Calculated properties

| Compound | Theory | Remark | Thermochemical threshold at 0 K [eV] |
|---|---|---|---|
| gas-phase dissociative electron attachment e⁻ + Hf(OMe)3(SMe) → Hf(OMe)2(SMe) + OCH3⁻ | r2SCAN-D4//ωB97X-D3(BJ) | not checked against measurements | 3.58 |
| gas-phase dissociative ionization e⁻ + pyridazine → C4H3N2 (SMILES [c]1ccnnc1) + H⁺ + 2 e⁻ | ωB97M-V//ωB97X-D3(BJ) | - | 18.27 |